Simulation summary

Q: What does r2SCAN give for LiRh2Sb [Fm-3m]?
A: The net magnetization is 0.0 μB per atom.

Task: estimate the r2SCAN result for Ga2RuLa [Pnma].
Answer: net magnetization 0.0 μB per atom